First-principles data

Calculations on a two-dimensional (2D) nanosheet of antimony trisulfide (Sb2S3) (space group Pnma) (1 layer) with PBE+D3(BJ) yield an ionization energy of 5.39 eV.

Calculations on the GeSi5 (010) surface (space group Imm2) (11.6 Å film, hydrogen-capped) with PBE yield an ionization energy of 4.58 eV.